Calculated properties

## gaseous Ni(CH3N(CH3)NH)Cp
r2SCAN-D4//ωB97X-D3(BJ) results
E(triplet) − E(singlet): 36.4 kJ mol⁻¹

## wurtzite AlN with In on 4.17% of the cation sites and Lu on 4.17% of the cation sites, stress-free, one quasi-random Al44In2Lu2N48 cell, lowest unconstrained path found for polarization reversal in 48 formula units
HSE06 on r2SCAN+rVV10 geometries results
computed band-gap energy (at the transition state): 4.45 eV

## step in which adsorbed cyclo[C(CH2CH3)(SiI3)CHCHCHCH] gives up I to the mixed Ni/Si-terminated NiSi(010) surface (axes b < a < c), leaving cyclo[C(CH2CH3)(SiI2)CHCHCHCH]*
optB88-vdW//rev-vdW-DF2 results
remark: not checked against measurements
ΔE_r (each adsorbed species calculated separately): -1.82 eV

## CoSi (P2_13), freestanding 0.76 nm thick membrane with (111) surface orientation, made, 12 atomic layers, unlike faces with the top one Co-terminated and cut 0.71 Å above the next Si layer, with 3 Cl atoms/nm² adsorbed in an ordered layer on the top face
RPBE on rescaled r2SCAN geometries results
remark: this method missed its lab check on elements' work functions
work function Φ averaged over both faces: 4.97 eV

## hydrogenated amorphous silicon carbide (SiC:H) with 42% H (modelled as Si40C44H60), reaction Si-H + CH3OH → Si-OCH3 + H2 of one molecule with one Si-H bond, at one 1.48 Å bond picked as typical, with the attacked Si bonded to 1 H, 1 C and 2 Si, and the leaving H to 1 Si
r2SCAN+rVV10 results
remark: not checked against measurements; the glass is a bond-switching model
insertion energy of the intact molecule from the gas phase to a site beside the bond in the empty glass: 0.06 eV

## Ge adatom on bare TaC(100)
rev-vdW-DF2 results
remark: the same calculation in r2SCAN+rVV10 missed its lab check on barriers
hopping diffusion barrier E_hop along the lowest-barrier direction: 0.529 eV

## perovskite BaTiO3 with 1 K for Ba and 1 Ta for Ti per 8 formula units, one quasi-random cell, stress-free
HSE06 on r2SCAN+rVV10 geometries results
remark: not checked against measurements
energy with respect to 0.875 BaTiO3 + 0.125 KTaO3 in their perovskite phases: 23.2 meV per formula unit

## near-interface P_In in an Al2O3/InP(001) stack with an In-terminated InP surface, 3.0 Å into the InP from interface 1, the upper cation-terminated (001) face of InP against Al2O3, at a site bonded to 4 P, Fermi level at the VBM of InP, against black P and tetragonal In
DFT (r2SCAN) results
remark: one site in one model; includes a wider rearrangement of the stack; not converged with the cell's size; not checked against measurements
formation energy (q = 0): 2.05 eV

## ZrSi2 (Cmcm), free-standing 1.56 nm diameter [001] nanowire, 42 atoms per repeat, as Zr14Si28, 300 K, current along the wire
RPBE on rescaled r2SCAN geometries results
remark: not checked against measurements; partly reconstructed from the ideal cut
ballistic conductance: 8.50 G₀
area-normalized ballistic conductance: 0.339 ×10¹⁵ S/m²
ballistic G/A as a fraction of the bulk value: 0.889
(σ/τ)/(σ/τ)_bulk at equal constant τ: 0.347

## w-Al0.67Sc0.33N(0001) capacitor (Mo(110) electrodes, shorted, V = 0), 8 cation planes thick, ordered alloy with zigzag chains of the rarer cation, bcc Mo strained to fit the film, abrupt single-domain model, with W in place of the metal of the electrode's first plane at its top interface, polarized away from the top interface
TASK on r2SCAN+rVV10 geometries results
remark: not checked against measurements
E_⊥ in the film (normal to the film plane, negative if opposing P): 2.5 MV/cm

## 3C-SiC (F-43m) with Mg on 1.56% of the C sites (7.6×10²⁰ cm⁻³), periodic array of neutral dopants, at the undoped r2SCAN lattice, site symmetry 3m, no spin-orbit coupling
LAK on r2SCAN geometries results
remark: not checked against measurements; another form is close in energy, and other methods may prefer it
root-mean-square matrix element for hole scattering by dopants, multiplied by the cell volume, at wavevector transfer 0.62 Å⁻¹ and 0.14 eV from the band edge: 17 eV Å³

## V_N–Cl complex near the Si3N4/polar Al0.25Ga0.75N interface, 1.2 Å into the amorphous Si3N4 from interface 1, the metal face, (0001), of Al0.25Ga0.75N against Si3N4
hybrid DFT (HSE06) results
remark: one site in one model
net spin magnetic moment in charge state +1: 1 Bohr magnetons
length of the shortest bond formed by the Cl atom, with Si, charge state +1: 2.140 Å
partial charge of the chlorine atom from intrinsic atomic orbitals, charge state +1: -0.07 e
maximum Hirshfeld spin moment on a single atom (Si), charge state +1: 0.46 Bohr magnetons

## surface reaction Al(CH3)2ClF* → Al(CH3)ClF* + CH3* over Al-terminated D0_23-ZrAl3(110)
RPBE//rev-vdW-DF2 results
E_a from the adsorbed reactant: 1.08 eV

## TiAl (P4/mmm), Cl bound to the Al vacancy, Cl next to 4 Ti and 4 Al
r2SCAN+rVV10 on rescaled r2SCAN geometries results
remark: not checked against measurements; run without spin, though r2SCAN would give the crystal moments
E_b of interstitial Cl to the vacancy (no ZPE, E_b > 0 for attraction): 3.51 eV
Cl–vacancy binding energy (relative to interstitial Cl, positive for attraction, with r2SCAN ZPE correction): 3.54 eV

## the aqueous equilibrium [Ru(C3H3O4)(H2O)4]⁺ ⇌ [Ru(C3H2O4)(H2O)4] + H⁺, ligand, in any protonation state: malonate
DLPNO-CCSD(T)/CBS//B3LYP-D4 plus ωB97M-V/SMD solvation with no outer waters and a literature proton hydration energy results
remark: the same calculation in ωB97M-V/SMD missed its lab check; the method's mean absolute error on like measurements is 4.4 log units
dissociation constant (pKa, 25 °C): 1.5

## zircon (ZrSiO4), N_O-Y_Zr pair, charge 0, spin 1, about Cs symmetry, nucleus: O with 1 Si at 1.62 Å, 1 Zr at 2.20 Å and 1 Y at 2.27 Å, 2.7 Å from the atom with the most spin
PBEsol on HSE06 geometries results
Fermi contact hyperfine coupling a_iso of ¹⁷O: -3.83 MHz
A_dip(¹⁷O) (A∥ = A_iso + 2A_dip): -1.82 MHz
eQV_zz/h at the ¹⁷O nucleus: -2.72 MHz
spin density integrated over the atom's Voronoi cell: 0.025 electrons

## a regular Ge-Ge bond near the interface of nitrided GeO2 on Ge(001), 1.1 Å into the Ge from interface 2, total charge 0, reaction: among the atoms of Ge-Ge + NH3, a step that breaks Ge-N, Ge-Ge and N-H and forms Ge-H, Ge-H, Ge-O and Ge-N
HISS results
remark: one path at one site in one model; an end point may not be fully relaxed; the path dips below its start; not checked against measurements
ΔE_IS vs. neutral site + NH3(g): 0.73 eV

## amorphous In-Ga oxide (In:Ga = 3:1), O atom (bonded to 3 In and 1 Ga at 1.98 to 2.22 Å), defect-free, quenched sample 8
r2SCAN with semicore states results
remark: such values missed their lab check; a learned potential made the glass
¹⁷O QCC (C_Q): 2.85 MHz

## HfSiO4 (amorphous), reaction Hf-O + H2S → Hf-SH + H-O of one molecule with one Hf-O bond, at one 2.09 Å bond picked for a low transition state, with the attacked Hf bonded to 6 O, and the leaving O to 3 Hf at angles of 97° and 151° to the bond
transition-state theory on r2SCAN+rVV10 results
remark: not checked against measurements; a learned potential made the glass; other bonds change too; the attacked bond doesn't fully break; no tunnelling or back reaction
log10 of the pre-exponential factor in s⁻¹ at 25 °C, including the zero-point contribution: 14.1
log10 of the pre-exponential factor in s⁻¹ at 400 °C, including the zero-point contribution: 13.6
log10 of the pre-exponential factor in s⁻¹ at 900 °C, including the zero-point contribution: 13.5

## polar Pca2₁ phase of HfO2 with 12.5 cat.% Gd and compensating vacancies on 3.12% of O sites, (001) film at 0% biaxial strain, one quasi-random Hf28Gd4O62 cell, uniform polarization reversal with oxygen crossing the cation planes, through Pbcm
HSE06 on r2SCAN+rVV10 geometries results
remark: not checked against measurements
transition-state energy for polarization switching, relative to the initial polar state: 201.9 meV per formula unit

## a 4-layer stack of GaS in AbbA BccB CbbC AccA stacking, sites lettered from the bottom, anions in capitals
HSE06 on r2SCAN+rVV10 geometries results
remark: not checked against measurements
fraction of the CBM probability density in layer 1 from the bottom: 9 %
fraction of the CBM probability density in layer 2 from the bottom: 41 %
fraction of the CBM probability density in layer 3 from the bottom: 41 %
fraction of the CBM probability density in layer 4 from the bottom: 9 %

## α-cristobalite SiO2(101) with a single-silanol density of 4.9 nm⁻², band of the symmetric C-H stretch of CH3 bonded to C (3 modes per cell) at the reacting site after the step O-HfCl3* + tBuOH → O-HfCl2(OtBu)* + HCl (earlier: HfCl4 binds at O-H and loses Cl as HCl), 1.6 nm² cell
DFT (PBEsol) results
remark: the product may have lower forms
average interatomic distance in the bonds that stretch: 1.104 Å

## the gas-phase dissociative ionization e⁻ + MoOCl(OiPr) → MoOCl + OiPr⁺ (rearranged) + 2 e⁻
CCSD(T)//ωB97X-D3(BJ) results
remark: not checked against measurements; some of this molecule's thresholds have a large triples correction
thermodynamic energy threshold E_thr at 0 K: 9.95 eV

## amorphous InGaZnO_x (In/Ga/Zn molar ratio 3/2/1), In atom (bonded to 5 O; 2.62 Å from the defect) at interstitial H (charge +1; as a hydroxyl; nearest metals Zn at 2.3 Å, In at 2.4 Å, In at 2.6 Å, In at 2.7 Å and In at 3.5 Å)
DFT (r2SCAN) results
remark: such values missed their lab check, which had only other elements; a learned potential made the glass
C_Q (e²qQ/h) of ¹¹⁵In: 193 MHz
electric-field-gradient (EFG) asymmetry η: 0.45